added chlorine atom in amorphous Ta4N, averaged over supercells, most stable site in each by r2SCAN (remark: a most stable site has a host atom moved to another place, and a lower one may have been missed; a learned potential made the glass) → distance from Cl to the nearest host atom 2.44 Å, coordination number of Cl 5.7